DFT results

H4N2Sr (space group No. 141); optPBE-vdW; E_f -0.61 eV/atom [experimental value: formation enthalpy -83.2 kcal/mol (298 K)]